ordered Ga₀.₇₅Al₀.₂₅P₀.₂₅As₀.₇₅ (Pm, no. 6), neutral vacant Al site (VAl), 32-atom host supercell, chemical potentials taken from the elemental phases by PBE+D3(BJ) (remark: doubtful: it includes the strain energy of another functional's geometry) => defect formation energy 3.9 eV
HfMoPb₂S₄ (P6̄m2, no. 187), neutral vacant Hf site (VHf), 32-atom host supercell, chemical potentials taken from the elemental phases by DFT-PBE (remark: doubtful: it includes the strain energy of another functional's geometry) => defect formation energy 4.3 eV
SnBiSbTe₄ (C2/m, no. 12), neutral vacant Sn site (VSn), 42-atom host supercell, chemical potentials taken from the elemental phases by DFT (LDA) (remark: doubtful: it includes the strain energy of another functional's geometry) => defect formation energy 1.6 eV
Ta₄CN (P3̄m1, no. 164), neutral N antisite on the C site (NC), 24-atom host supercell, chemical potentials taken from the elemental phases by DFT-r2SCAN (remark: doubtful: it includes the strain energy of another functional's geometry) => defect formation energy -0.7 eV
rhombohedral antimony selenide, neutral vacant Sb site (VSb), 35-atom supercell, Se-rich conditions by PBE+D3 (remark: doubtful: it includes the strain energy of another functional's geometry) => defect formation energy 1.1 eV
Sn₃S₂Se (P3̄m1, no. 164), neutral S antisite on the Se site (SSe), 24-atom host supercell, chemical potentials taken from the elemental phases by DFT (LDA) (remark: doubtful) => defect formation energy -0.2 eV
ordered Ge₀.₇₅Si₀.₂₅ (P3m1, no. 156), neutral Ge antisite on the Si site (GeSi), 36-atom supercell, Ge-rich conditions by DFT-PBEsol (remark: doubtful) => defect formation energy 0.1 eV
ordered Si₀.₅Ge₀.₃₇₅Sn₀.₁₂₅ (P3m1, no. 156), neutral vacant Si site (VSi) (next to 3 Ge and 1 Si), 32-atom host supercell, chemical potentials taken from the elemental phases by LAK (remark: doubtful: it includes the strain energy of another functional's geometry) => defect formation energy 2.9 eV